Calculated properties

crystal & symmetry & method & result & lab value \\
\hline
calcium carbonate (CaCO$_3$) & P2$_1$, #4 & r2SCAN shifted to the HSE06 gap & refractive index at 589 nm (at 46° from a) 1.53; refractive index at 589 nm (along b) 1.71; refractive index at 589 nm (at 29° from c) 1.71 & CaCO3 (calcite, R-3c): refractive index = 1.658 (at 580 nm, in the basal plane) \\
AgInSe$_2$O$_6$ & Pnma, #62 & r2SCAN shifted to the HSE06 gap & refractive index at 589 nm (along a) 1.87; refractive index at 589 nm (along b) 1.97; refractive index at 589 nm (along c) 1.93 & - \\
ZnSe2O5 & C2/c & r2SCAN shifted to the HSE06 gap & refractive index at 589 nm (perpendicular to the ab plane) 1.85; refractive index at 589 nm (along b) 2.06; refractive index at 589 nm (along a) 2.12 & - \\
HgDy$_2$O$_4$ & C2/m, #12 & r2SCAN shifted to the HSE06 gap & refractive index at 589 nm (along b) 2.05; refractive index at 589 nm (at 55° from a) 2.08; refractive index at 589 nm (at 23° from c) 2.21 & - \\
Zn$_2$RbCs$_3$Ge$_2$ & Pm, #6 & r2SCAN shifted to the HSE06 gap & refractive index at 589 nm (at 32° from c) 3.05; refractive index at 589 nm (along b) 4.15; refractive index at 589 nm (at 53° from a) 4.15 & - \\
C$_{12}$H$_7$LaN$_2$O$_7$ & Cc, #9 & r2SCAN+rVV10 shifted to the HSE06 gap & refractive index at 589 nm (at 12° from c) 1.63; refractive index at 589 nm (at 33° from a) 2.15; refractive index at 589 nm (along b) 2.28 & - \\
VBr4 & P-42m & r2SCAN+U+rVV10 shifted to the HSE06 gap & refractive index at 589 nm (across c) 2.04; refractive index at 589 nm (along c) 2.21 & - \\
AgCu2SiF8 & P-1 & r2SCAN shifted to the HSE06 gap & refractive index at 589 nm (at 20° from c) 1.26; refractive index at 589 nm (at 47° from b) 1.61; refractive index at 589 nm (at 34° from a) 1.65 & - \\
KPd$_2$P$_3$O$_{12}$ & R$\bar{3}$, #148 & r2SCAN shifted to the HSE06 gap & refractive index at 589 nm (across c) 2.53; refractive index at 589 nm (along c) 2.56 & - \\
Tl6Se2S & C2/m & r2SCAN+rVV10 shifted to the HSE06 gap & refractive index at 589 nm (at 4° from c) 4.53; refractive index at 589 nm (nearly perpendicular to the bc plane) 4.83; refractive index at 589 nm (along b) 4.91 & - \\
VPO4·H2O & C2/c & r2SCAN+U shifted to the HSE06 gap & refractive index at 589 nm (at 52° from c) 1.66; refractive index at 589 nm (along b) 1.76; refractive index at 589 nm (at 27° from a) 1.87 & - \\
calcium hafnate (CaHfO$_3$) & Imma, #74 & r2SCAN shifted to the HSE06 gap & refractive index at 589 nm (along a) 1.98; refractive index at 589 nm (along b) 1.99; refractive index at 589 nm (along c) 2.00 & - \\